First-principles data

compound & space group & theory & enthalpy of formation [eV per atom] \\
\hline
Ag$_{48}$In$_{15}$P & P$\bar{6}$m2 & r²SCAN & -0.04 \\